{"formula": "diamond cubic silicon", "case": "interstitial oxygen adjacent to selenium on a lattice site (Oᵢ–Se_{Si}), in its lowest form at each charge", "xc": "DD-r2SCAN", "V_rel (q = +2, EF = VBM) [Å3]": 16.8, "charge-state +2 relaxation volume, Fermi level pinned to the conduction band edge [Å3]": 11.4, "lowest (most negative or least positive) strain derivative of the formation energy among defect orientations, (001) biaxial tension, charge state +2, Fermi level at the valence band maximum [meV/%]": -134, "max. slope of formation energy vs. (001) biaxial tensile strain across orientational variants of the defect, q = +2, EF = VBM [meV/%]": -126, "strain derivative of the defect formation energy for uniaxial stress along [110] (tensile strain positive), charge state +2, EF at the VBM, minimum over defect orientations [meV/%]": -116, "maximum strain derivative of the defect formation energy over orientations, uniaxial tension along [110], charge state +2, Fermi level at the VBM [meV/%]": -9}